PdV2AsTe (P21/m)
functional: SevenNet-0 (machine-learned potential)
remark: without LO-TO splitting
top zone-centre optical mode: 311 cm^-1